Calculated properties

At the DFT (PBEsol) level, the (100) surface of PtAl3 [Pnma, No. 62] (film 6.8 angstroms in thickness) shows a vacuum work function of 4.1 eV.